First-principles data

Formula, Space group, Case, expt., Functional, Remark, Result
Ca2CdCrO5, Cc, -, -, PBE+U, -, lattice constant a 16.33 Å; lattice constant b 5.764 Å; lattice constant c 6.029 Å; β of the conventional cell 110.5 °
M-type LuTaO4, C2/c, -0.5% biaxial strain in the (010) plane, unstrained LuTaO4 (phase not stated): density 9.75 g/cm³, DFT (PBE), -, lattice constant a 6.905 Å; lattice constant b 10.92 Å; lattice constant c 5.024 Å; density 9.761 g/cm³; mean distance to the nearest neighbour 1.964 Å; shortest distance from Lu to its first shell of neighbours 2.237 Å
NaSr3BiO6, R-3c, "ε_[1-100] = +1.2%, uniaxial", -, DFT (PBE), -, lattice constant a 10.16 Å; lattice constant c 11.87 Å; density 5.592 g/cm³; mean distance to the nearest neighbour 2.272 Å; shortest distance from Na to its first shell of neighbours 2.469 Å; longest distance from Na to its first shell of neighbours 2.495 Å
Cs2NaAlCl6, Fm-3m, -, -, DFT (PBEsol), -, lattice constant a 10.21 Å; density 3.300 g/cm³; mean distance to the nearest neighbour 2.634 Å; shortest distance from Cl to its first shell of neighbours 2.335 Å; longest distance from Cl to its first shell of neighbours 2.335 Å
HgZnSeTe, R3m, -, -, DFT (r2SCAN), -, lattice constant a 4.350 Å; lattice constant c 21.21 Å; density 6.773 g/cm³; mean distance to the nearest neighbour 2.556 Å; shortest distance from Se to its first shell of neighbours 2.440 Å; longest distance from Se to its first shell of neighbours 2.691 Å
GeSi2N4, R3m, -, -, DFT (PBE), -, lattice constant a 5.634 Å; lattice constant c 13.87 Å; density 4.830 g/cm³; mean distance to the nearest neighbour 1.864 Å; shortest distance from N to its first shell of neighbours 1.811 Å; longest distance from N to its first shell of neighbours 1.990 Å
ordered Ga0.25Al0.75N, Pm, "ε_[100] = -2%, uniaxial", -, DFT (PBE), -, lattice constant a 4.981 Å; lattice constant b 3.163 Å; lattice constant c 5.476 Å; density 3.979 g/cm³; mean distance to the nearest neighbour 1.901 Å; shortest distance from Al to its first shell of neighbours 1.885 Å
ZrPdNi2Si4, Pm, under biaxial strain of +3% in the (001) plane, -, DFT (PBEsol), -, lattice constant a 5.603 Å; lattice constant b 3.729 Å; lattice constant c 10.90 Å; density 6.286 g/cm³; mean distance to the nearest neighbour 2.378 Å; shortest distance from Zr to its first shell of neighbours 2.712 Å
rhombohedral elemental antimony, R-3m, -, "a = 4.309, c = 11.273 Å (298 K), density 6.691 g/cm³ (trigonal, single crystal, 298 K)", DFT (PBE), -, lattice constant a 4.377 Å; lattice constant c 11.49 Å; density 6.363 g/cm³; mean distance to the nearest neighbour 2.954 Å
Na2CuFeF6, P21/c, -, -, PBE+U, -, lattice constant a 5.515 Å; lattice constant b 5.852 Å; lattice constant c 9.429 Å; β of the conventional cell 124.3 °
Hf4CoIr3Sb4, P-43m, "ε_[111] = +3%, uniaxial", -, DFT (r2SCAN), -, lattice constant a 6.261 Å; density 12.44 g/cm³; mean distance to the nearest neighbour 2.662 Å; shortest distance from Ir to its first shell of neighbours 2.698 Å; longest distance from Ir to its first shell of neighbours 2.779 Å; mean transverse strain -0.823 %
chalcopyrite copper indium disulfide, I-42d, under biaxial strain of +2% in the (001) plane, "unstrained CuInS2 (chalcopyrite, I-42d): a = 5.528, c = 11.08 Å (298 K), density 4.71 g/cm³", DFT (PBE), -, lattice constant a 5.692 Å; lattice constant c 10.95 Å; density 4.542 g/cm³; mean distance to the nearest neighbour 2.392 Å; shortest distance from Cu to its first shell of neighbours 2.348 Å; longest distance from Cu to its first shell of neighbours 2.348 Å
CSi3, P3m1, under biaxial strain of +1% in the (0001) plane, -, DFT (r2SCAN), -, lattice constant a 3.449 Å; lattice constant c 11.64 Å; density 2.665 g/cm³; mean distance to the nearest neighbour 2.030 Å; shortest distance from Si to its first shell of neighbours 1.906 Å; longest distance from Si to its first shell of neighbours 2.348 Å
TiSnS3Se, -, sheet, -, DFT (LDA), -, lattice constant a 3.452 Å; lattice constant b 6.292 Å; mean distance to the nearest neighbour 2.455 Å; height between the outermost atoms 3.043 Å; shortest distance from S to its first shell of neighbours 2.373 Å; longest distance from S to its first shell of neighbours 2.633 Å
spinel titanium(IV) sulfide, -, -, TiS2 (P-3m1): density 3.22 g/cm³ (293 K), DFT (PBE), -, lattice constant a 9.820 Å; density 3.142 g/cm³; mean distance to the nearest neighbour 2.434 Å; shortest distance from S to its first shell of neighbours 2.434 Å; longest distance from S to its first shell of neighbours 2.434 Å
In2AlNSb2, I-4m2, under biaxial strain of -2% in the (001) plane, -, DFT (PBEsol), -, lattice constant a 4.039 Å; lattice constant c 18.58 Å; density 5.633 g/cm³; mean distance to the nearest neighbour 2.436 Å; shortest distance from Al to its first shell of neighbours 2.610 Å; longest distance from Al to its first shell of neighbours 2.610 Å
Sr2TiSnO6, Pmm2, under an applied pressure of 5 GPa, -, DFT (PBEsol), -, lattice constant a 3.946 Å; lattice constant b 7.855 Å; lattice constant c 3.959 Å; density 5.925 g/cm³; mean distance to the nearest neighbour 2.083 Å; shortest distance from Sn to its first shell of neighbours 1.973 Å
InAl2GaS6, R3, under biaxial strain of +1.2% in the (11-20) plane, -, DFT (LDA), -, lattice constant a 6.183 Å; lattice constant c 16.73 Å; density 3.917 g/cm³; mean distance to the nearest neighbour 2.388 Å; shortest distance from Al to its first shell of neighbours 2.360 Å; longest distance from Al to its first shell of neighbours 2.482 Å
Sc2AlBiO6, R3, "R3 chemical order, 25% hetero-pairs", -, DFT (PBEsol), -, lattice constant a 5.386 Å; lattice constant c 13.70 Å; density 6.106 g/cm³; mean distance to the nearest neighbour 2.004 Å
CuZnO2, R-3m, at 12 GPa, -, DFT (PBEsol), -, lattice constant a 2.942 Å; lattice constant c 14.36 Å; density 7.449 g/cm³; mean distance to the nearest neighbour 2.077 Å
B2 MnHg, -, -, "a = 3.314 Å (CsCl type, powder, 291 K, X-ray diffraction)", DFT (PBE), -, lattice constant a 3.309 Å; density 11.71 g/cm³; mean distance to the nearest neighbour 2.866 Å; shortest distance from Mn to its first shell of neighbours 2.866 Å; longest distance from Mn to its first shell of neighbours 2.866 Å
CdZn2SeTe2, P3m1, -, -, DFT (PBEsol), -, lattice constant a 4.281 Å; lattice constant c 10.59 Å; density 5.705 g/cm³; mean distance to the nearest neighbour 2.572 Å
lithium chromium titanium oxide, Imma, under biaxial strain of +2.4% in the (010) plane, -, DFT (PBEsol), -, lattice constant a 5.920 Å; lattice constant b 5.828 Å; lattice constant c 8.419 Å; density 3.905 g/cm³; mean distance to the nearest neighbour 1.976 Å; shortest distance from Cr to its first shell of neighbours 1.988 Å
Se5S, P1, +2% uniaxial strain along [001], -, r2SCAN+D3(BJ), doubtful, lattice constant a 4.241 Å